AlGa3P4 (aluminum gallium phosphide) (P-43m) by PBE+D3(BJ) => energy of mixing from AlP and GaP in the F-43m structure 2.685 meV/atom